First-principles data

| crystal | space group | case | theory | remark | activation energy for net-transport (non-tracer) diffusion of whole formula units along the c axis at 300 °C [eV] | log10 of the mass-transport (not tracer) diffusion coefficient of whole formula units in cm²/s at 100 °C along the c axis | log10 of the mass-transport (not tracer) diffusion coefficient of whole formula units in cm²/s at 300 °C along the c axis | log10 of the mass-transport (not tracer) diffusion coefficient of whole formula units in cm²/s at 400 °C along the c axis | frequency factor D0 for net mass transport of complete formula units along [001], not tracer diffusion [cm²/s] | pressure-derived activation volume Va of the formula-unit mass-transport diffusivity (non-tracer), along [001] [atomic volumes] |
|---|---|---|---|---|---|---|---|---|---|---|
| Al3Zr | I4/mmm | 0.2 at.% excess Al, D023 structure | r²SCAN + transition-state theory with r²SCAN vibrations | this method missed its lab check on diffusion in compounds; a lower path may exist | 4.97 | -66.8 | -43.4 | -36.9 | 2 | 1.63 |
| titanium disilicide | Cmcm, No. 63 | Ti-rich by 0.2 at.% | r²SCAN + transition-state theory with r²SCAN vibrations | this method missed its lab check on diffusion in compounds; leaves out a mechanism that could be faster; a lower path may exist | 5.06 | -65.0 | -41.2 | -34.6 | 2000 | 1.96 |
| Al₂Ti | Cmmm, No. 65 | off-stoichiometric with 0.2 at% extra Al, axes chosen so that a < b | r²SCAN + transition-state theory with r²SCAN vibrations | this method missed its lab check on diffusion in compounds; uses lower magnetic states in which it wasn't relaxed; a lower path may exist | 3.59 | -51.0 | -34.1 | -29.4 | 0.003 | 1.05 |